Simulation summary

We ran PBE0@PBE on a 2D slab of GaInSSe (biaxial in-plane strain ε = -0.5%) (remark: doubtful) and found that its ionization potential (IP) is 6.84 eV.